First-principles data

According to non-SCC DFTB (tight binding), silica (SiO$_2$) [I4$_1$/amd] has a relative energy vs. the P1 polymorph of 286.2 meV per atom.